DFT results

* interstitial C at the asymmetric 70° grain boundary (10 -6 -4 1)/(8 -6 -2 -9) in hcp Ru, site ranked 1 of 94 from the most stable by a learned potential, 0.99 solute atoms per nm²: RPBE (remark: not checked against measurements) impurity segregation energy from the most stable site in the ruthenium bulk (negative if the impurity is bound) -1.36 eV